[DFT-r2SCAN] Ti3RhPd2 in Pmmm (remark: metallic, and in good metals electrons carry most of the heat): ratio of bulk to shear moduli (K/G) = 3.01, longitudinal sound velocity = 5.49 km/s, transverse speed of sound = 2.64 km/s, mean sound velocity vm = 2.96 km/s, Debye temperature = 356 K, theoretical minimum κL = 0.98 W/m·K
[r2SCAN+rVV10] BaAg2SiSe2S2 in C2: ratio of bulk to shear moduli (K/G) = 2.46, longitudinal sound velocity = 3.66 km/s, transverse speed of sound = 1.88 km/s, mean sound velocity vm = 2.10 km/s, Debye temperature = 216 K, theoretical minimum κL = 0.49 W/m·K
[DFT-r2SCAN] Fe-Ni-Rh compound Fe6Ni5Rh in Cmmm (remark: metallic, and in good metals electrons carry most of the heat): ratio of bulk to shear moduli (K/G) = 2.67, longitudinal sound velocity = 5.77 km/s, transverse speed of sound = 2.89 km/s, mean sound velocity vm = 3.24 km/s, Debye temperature = 427 K, theoretical minimum κL = 1.3 W/m·K
[DFT-r2SCAN] lanthanum iron arsenide (LaFeAs2) in Pmma (remark: metallic, and in good metals electrons carry most of the heat): ratio of bulk to shear moduli (K/G) = 1.91, longitudinal sound velocity = 4.62 km/s, transverse speed of sound = 2.56 km/s, mean sound velocity vm = 2.86 km/s, Debye temperature = 307 K, theoretical minimum κL = 0.71 W/m·K